Task: estimate the PET-MAD-S 1.6 (machine-learned potential) result for monoclinic Hf₂TiSnS₆Se₂ (Cm, no. 8) (remark: doubtful: it includes the strain energy of another functional's geometry).
Answer: ΔH_mix relative to HfTiS₃Se (Pm) and HfSnS₃Se (Pm) 5.378 meV per atom